DFT results

With evGW0@PBEsol, we obtain for AgSO3 (space group No. 11) a calculated band gap E_g of 2.82 eV.